| Crystal | Functional | Remark | Result |
|---|---|---|---|
| the gas-phase reaction [GaF3]2 → 2 GaF3 | ωB97M(2)//PBE0-D3(BJ) | - | reaction enthalpy for dissociation at 298 K 167.3 kJ mol⁻¹ |
| gas-phase reaction [GaH2Me]2 → 2 GaH2Me | r2SCAN-D4//PBE0-D3(BJ) | not checked against measurements | reaction enthalpy for dissociation at 298 K 114.0 kJ mol⁻¹ |
| gas-phase reaction [AlCl2(SH)]2 → 2 AlCl2(SH) | r2SCAN-D4//PBE0-D3(BJ) | not checked against measurements | reaction enthalpy for dissociation at 298 K 170.9 kJ mol⁻¹ |
| the gas-phase reaction [Mo(OMe)5]2 → 2 Mo(OMe)5 | PBE0-D3(BJ) | not checked against measurements; a ground state's spin is unsure | reaction enthalpy for dissociation at 298 K 111.2 kJ mol⁻¹; ΔS of reaction at T = 298 K and p = 1 bar 256 J/(mol K) |
| gas-phase reaction [LuMe3]2 → 2 LuMe3 | r2SCAN-D4//PBE0-D3(BJ) | not checked against measurements | reaction enthalpy for dissociation at 298 K 227.4 kJ mol⁻¹ |
| the gas-phase reaction [Pb(NEtMe)2]2 → 2 Pb(NEtMe)2 | PBE0-D3(BJ) | not checked against measurements | reaction enthalpy for dissociation at 298 K 133.2 kJ mol⁻¹; ΔS of reaction at T = 298 K and p = 1 bar 210 J/(mol K) |
| gas-phase reaction [InH2(NEtMe)]2 → 2 InH2(NEtMe) | PBE0-D3(BJ) | not checked against measurements | reaction enthalpy for dissociation at 298 K 192.5 kJ mol⁻¹; ΔS of reaction at T = 298 K and p = 1 bar 201 J/(mol K) |
| gas-phase reaction [V(NH2)4]2 → 2 V(NH2)4 | PBE0-D3(BJ) | not checked against measurements; a ground state's spin is unsure | reaction enthalpy for dissociation at 298 K 73.6 kJ mol⁻¹; ΔS of reaction at T = 298 K and p = 1 bar 201 J/(mol K) |
| gas-phase reaction [ZnMeCl]2 → 2 ZnMeCl | ωB97M-V//PBE0-D3(BJ) in PySCF | not checked against measurements | reaction enthalpy for dissociation at 298 K 75.6 kJ mol⁻¹ |
| the gas-phase reaction [BMe2Cl]2 → 2 BMe2Cl | ωB97M(2)//PBE0-D3(BJ) | not checked against measurements; the dimer is a loose pair | reaction enthalpy for dissociation at 298 K 10.9 kJ mol⁻¹ |
| gas-phase reaction Mo3F15 → 3 MoF5 | optB88-vdW//PBE0-D3(BJ) | not checked against measurements; a ground state's spin is unsure | reaction enthalpy for dissociation at 298 K 219.1 kJ mol⁻¹ |
| gas-phase reaction [InF3]2 → 2 InF3 | CCSD(T)//PBE0-D3(BJ) | - | reaction enthalpy for dissociation at 298 K 203.1 kJ mol⁻¹ |
| gas-phase reaction [Sn(NH2)2]2 → 2 Sn(NH2)2 | ωB97M(2)//PBE0-D3(BJ) | not checked against measurements | reaction enthalpy for dissociation at 298 K 139.3 kJ mol⁻¹ |
| gas-phase reaction [Nb(NMe2)5]2 → 2 Nb(NMe2)5 | r2SCAN-D4//PBE0-D3(BJ) | not checked against measurements; the dimer is a loose pair | reaction enthalpy for dissociation at 298 K 26.2 kJ mol⁻¹ |
| gas-phase reaction [GaMe2(OtBu)]2 → 2 GaMe2(OtBu) | PBE0-D3(BJ) | not checked against measurements | reaction enthalpy for dissociation at 298 K 194.5 kJ mol⁻¹; ΔS of reaction at T = 298 K and p = 1 bar 237 J/(mol K) |
| gas-phase reaction [InH2(NEt2)]2 → 2 InH2(NEt2) | PBE0-D3(BJ) | not checked against measurements | reaction enthalpy for dissociation at 298 K 196.7 kJ mol⁻¹; ΔS of reaction at T = 298 K and p = 1 bar 229 J/(mol K) |
| gas-phase reaction Mo2O2Cl8 → 2 MoOCl4 | PBE0-D3(BJ) | not checked against measurements | reaction enthalpy for dissociation at 298 K 37.3 kJ mol⁻¹; molar reaction entropy at 298 K, 1 bar 175 J/(mol K) |
| gas-phase reaction [MoOCl4]2 → 2 MoOCl4 | PBE0-D3(BJ) | not checked against measurements | reaction enthalpy for dissociation at 298 K 37.3 kJ mol⁻¹; ΔS of reaction at T = 298 K and p = 1 bar 175 J/(mol K) |
| gas-phase reaction [LiCl]2 → 2 LiCl | ωB97M-V//PBE0-D3(BJ) | - | reaction enthalpy for dissociation at 298 K 208.8 kJ mol⁻¹; free energy change ΔG for the reaction at 298 K, 1 bar 169 kJ mol⁻¹; free energy change ΔG for the reaction at 500 K, 1 bar 142 kJ mol⁻¹; free energy change ΔG for the reaction at 700 K, 1 bar 116 kJ mol⁻¹ |
| gas-phase reaction [Mg(tBu)2]2 → 2 Mg(tBu)2 | ωB97M(2)//PBE0-D3(BJ) | not checked against measurements | reaction enthalpy for dissociation at 298 K 107.3 kJ mol⁻¹ |
| gas-phase reaction [BCl2(SMe)]2 → 2 BCl2(SMe) | ωB97M(2)//PBE0-D3(BJ) | not checked against measurements | reaction enthalpy for dissociation at 298 K 36.0 kJ mol⁻¹ |
| gas-phase reaction [In(OEt)3]2 → 2 In(OEt)3 | ωB97M-V//PBE0-D3(BJ) | not checked against measurements | reaction enthalpy for dissociation at 298 K 237.1 kJ mol⁻¹; free energy change ΔG for the reaction at 298 K, 1 bar 171 kJ mol⁻¹; free energy change ΔG for the reaction at 500 K, 1 bar 125 kJ mol⁻¹; free energy change ΔG for the reaction at 700 K, 1 bar 79 kJ mol⁻¹ |
| gas-phase reaction [Zn(SiH3)2]2 → 2 Zn(SiH3)2 | ωB97M(2)//PBE0-D3(BJ) | not checked against measurements | reaction enthalpy for dissociation at 298 K 30.5 kJ mol⁻¹ |
| gas-phase reaction Ti2F8 → 2 TiF4 | PBE0-D3(BJ) | not checked against measurements | reaction enthalpy for dissociation at 298 K 23.9 kJ mol⁻¹; molar reaction entropy at 298 K, 1 bar 146 J/(mol K) |